Calculated properties

formula, space group, experiment, method, remark, result
Ag2CuAuGa8, #139, -, rev-vdW-DF2, -, electronic density of states near the Fermi level (within about 0.4 eV) 0.323 states/eV per atom
Nb3Mo2Ru, #123, -, SCAN+rVV10, -, electronic density of states near the Fermi level (within about 0.4 eV) 0.581 states/eV per atom
Sc2Au2CdCu, #139, -, DFT-LDA, -, electronic density of states near the Fermi level (within about 0.4 eV) 0.342 states/eV per atom
WPt5, #10, -, TPSS, -, electronic density of states near the Fermi level (within about 0.4 eV) 0.886 states/eV per atom
In3Cr2NiO6, #12, -, r²SCAN, not the ground state, electronic density of states near the Fermi level (within about 0.4 eV) 0.380 states/eV per atom; near-EF spin polarization 92.67 %; highest Γ-point phonon frequency of the simulation cell 573.6 cm⁻¹; largest atomic spin magnetic moment 2.445 μB; enthalpy of mixing ΔH_mix from the R-3m end members InCrO2 and InNiO2 -10.32 meV atom⁻¹
CoPt, #51, "CoPt (CuAuI type, P4/mmm): ordered moment = 1.6 μB (for Co, atomically ordered)", AM05+SOC, not the ground state, electronic density of states near the Fermi level (within about 0.4 eV) 1.510 states/eV per atom; largest atomic spin magnetic moment 1.868 μB; maximum absolute local orbital moment 0.060 μB
Hf2NbC3, #12, -, BEEF-vdW, -, electronic density of states near the Fermi level (within about 0.4 eV) 0.256 states/eV per atom
TiNb2AlC2, #194, -, LAK, -, electronic density of states near the Fermi level (within about 0.4 eV) 0.291 states/eV per atom
FePb2, Fmmm, -, vdW-DF-cx, -, electronic density of states near the Fermi level (within about 0.4 eV) 0.793 states/eV per atom; largest atomic spin magnetic moment 2.267 μB
Mg3Cd2, #12, -, DFT-LDA, -, electronic density of states near the Fermi level (within about 0.4 eV) 0.329 states/eV per atom
Cr5FeIr2N2, #139, -, GGA-PBEsol, doubtful: two programs disagree under PBEsol, electronic density of states near the Fermi level (within about 0.4 eV) 1.085 states/eV per atom; largest atomic spin magnetic moment 0.759 μB; enthalpy of mixing ΔH_mix from the Pm-3m end members Cr3IrN and Fe3IrN -11.21 meV atom⁻¹
TaNb5S6, #162, -, DFT-LDA, -, electronic density of states near the Fermi level (within about 0.4 eV) 0.580 states/eV per atom; enthalpy of mixing ΔH_mix from the P63/mmc end members NbS and TaS -2.092 meV atom⁻¹
La6Zn4AlSi, #139, -, r²SCAN+SOC, -, electronic density of states near the Fermi level (within about 0.4 eV) 0.794 states/eV per atom
SrCaAg2Cu2Si4, #21, -, DFT-LDA, -, electronic density of states near the Fermi level (within about 0.4 eV) 0.324 states/eV per atom
Zr2CO, #123, -, AM05, -, electronic density of states near the Fermi level (within about 0.4 eV) 0.350 states/eV per atom; highest Γ-point phonon frequency of the simulation cell 554.8 cm⁻¹
Ti4RuPd, #123, -, GGA-PBEsol, -, electronic density of states near the Fermi level (within about 0.4 eV) 0.778 states/eV per atom